First-principles data

Crystal  Symmetry  Case  Theory  Result
ScHfCoCu  F-43m  -  PET-OMat-S (machine-learned potential)  volume 16.2 Å³/atom
Pb1 S1 Se1 Sn1  R3m, No. 160  point defect V_S[0] (next to 6 Pb), 32-atom cell, from the pure elements  PET-MAD-S 1.6 (machine-learned potential)  defect formation energy 2.48 eV